Calculated properties

a single N2 molecule in an interstitial position in amorphous InGaZnO4 cooled from the melt at 3 K/ps (adjacent to a void, where the charge 0 state is an N2 molecule with no metal bound to either N, Fermi energy at the conduction band edge, relative to gaseous N2) was studied in HISS (remark: a learned potential made the glass; not checked against measurements; without dispersion; one site in one model), where its energy required to form the defect in charge state 0 equals 1.03 eV. Ir_6 cluster supported on a MoS2 monolayer (lowest-energy structure found, unreacted with the surface) was studied in HSE06+D3(BJ)//r²SCAN+rVV10 (remark: the same calculation in r2SCAN+rVV10 missed its lab check; rests on an intact structure that is metastable against reacting with the surface; the program warned about an electronic state), where its fragmentation energy, N → 4 + 2 atoms, both fragments adsorbed equals 2.21 eV. ScRh3C (Pm-3m) (r2SCAN structure) was studied in r2SCAN meta-GGA (remark: its Fermi surface is small, so slight doping could change this greatly), where its ρλ at constant λ equals 174 ×10⁻¹⁶ Ω m². Within RPBE, fcc Rh symmetric tilt Σ5 (210)/[001] GB with O solute (0.81 nm² per solute atom) (remark: only its sign in r2SCAN was checked against measurements) is found to have a change in Griffith work of interfacial separation per solute atom (Rice-Wang, negative if embrittling), solute at the energetically preferred site on either fracture surface of -2.01 eV. Within transition-state theory on ωB97M-V//r²SCAN+rVV10, the reaction AcOH → OAc* + H* (by O-H scission; AcOH = acetic acid) on amorphous MoO3 with 4.1 OH/nm² (model of the native oxide on Mo) (cell footprint 1.46 nm², gas pressure set to 10 Pa) (remark: r2SCAN+rVV10 missed its lab check on sticking probabilities; a lower path may exist; one patch of a glass that a learned potential made; the product can fall back, so it assumes a further step that takes 1 s; with estimated vibrations) is found to have a common logarithm of the net per-site reaction rate in s⁻¹ at 150 °C, competition from other reactions ignored of -8.0, a common logarithm of the net per-site reaction rate in s⁻¹ at 250 °C, competition from other reactions ignored of -9.2, a common logarithm of the net per-site reaction rate in s⁻¹ at 350 °C, competition from other reactions ignored of -10.0 and a common logarithm of the net per-site reaction rate in s⁻¹ at 450 °C, competition from other reactions ignored of -10.6. Hf(OiPr)4 adsorbed on dried amorphous SiO2, with strained, exposed Si and 1.4 free OH per nm² (coverage 0.34 per nm², reacted: split into HfC9H21O3 (on O and Si) and C3H7O (on Si), 1 Hf-O bond opened) was studied in r²SCAN+rVV10 (remark: this method missed its lab check; one small patch, and a learned potential made the glass; counts from the monomer, though the vapour can be largely dimers; the surface is metastable, as it has a lower form; other products may be lower), where its energy of reactive adsorption from the gas phase, negative for exothermic adsorption equals -5.10 eV. Within DD-RSH-CAM, a Re_C center in carbon (Fd-3m, #227) is found to have a highest thermodynamically stable charge state of 1 e and a lower end of the stable charge-state range of -1 e. Within r²SCAN+rVV10, the reaction Ru(chd)(CO)3 → Ru(chd)(CO)2* + CO* (Ru(chd)(CO)3 = tricarbonyl(1,3-cyclohexadiene)ruthenium) at a full inhibitor layer of (dimethylamino)trimethylsilane (bound by SiMe3(NMe2) → SiC5H14N* + ½ H2; 1.9 per nm²) on bare Ru(0001) slab (1.57 nm² surface unit cell) (remark: the inhibitors move aside, over an unknown barrier) is found to have an atoms-in-molecules (AIM) charge of the reacting C atom at the transition state of 0.68 e. Within HSE06 on r²SCAN geometries, an O atom (bonded to 2 In and 2 Ga at 1.89 to 2.37 Å) in In-Ga-Zn oxide (amorphous, 3:2:1 metal atomic ratio) (pristine structure from quench run 1) (remark: such values missed their lab check; a learned potential made the glass) is found to have a ¹⁷O NMR quadrupolar coupling parameter C_Q of 3.29 MHz. Within r²SCAN+rVV10//rev-vdW-DF2, dissociation of adsorbed COH into CO* and H* on Al-terminated Al3Ti(110) (remark: not checked against measurements) is found to have a ΔE of reaction with adsorbates at infinite separation of -0.82 eV. An N atom (in C6H18HfN3; bonded to 2 C and Hf, and to Hf of the surface; one of 2 alike) of the adsorbed product of the step Hf(NMe2)4 → Hf(NMe2)3* + NMe2* on clean monoclinic HfO2(-111) surface (coverage 0.76 × 10¹⁴ cm⁻²) was studied in HSE06 ΔSCF on r²SCAN+rVV10 geometries (remark: not checked against measurements; the product may have lower forms), where its N 1s CLS vs. the N site with one Hf and 2 C as bonded neighbours in gas-phase TDMAHf equals 0.35 eV. An O atom (bonded to 2 In and 2 Zn; 3.90 Å from the defect) at interstitial H (charge -1; as H on metal; nearest metals Ga at 1.6 Å, Zn at 1.9 Å, Zn at 2.3 Å, In at 3.0 Å and Zn at 3.2 Å) in In-Ga-Zn oxide (amorphous, 1:1:2 metal atomic ratio) was studied in r2SCAN meta-GGA (remark: not checked against measurements; a learned potential made the glass; usually not the lowest form at this charge; includes a lasting rearrangement of the glass; without the cell's charged background, about 0.2 eV higher per unit of positive charge; with the core hole its sign may differ), where its initial-state O 1s core-level shift (CLS) from the mean O binding energy in the defect-free film equals 0.16 eV and its initial-state O 1s core-level shift (CLS) from the same atom's binding energy in the pristine structure equals -0.23 eV.